Computed values

We ran r2SCAN+rVV10 on Ca₃TeO₆ in R3̄ and found that its volume per atom is 13.9 Å^3/atom.
We ran r2SCAN on Sc3SiTe2 in C2/m and found that its shear modulus is 45 GPa and its elastic modulus is 110 GPa.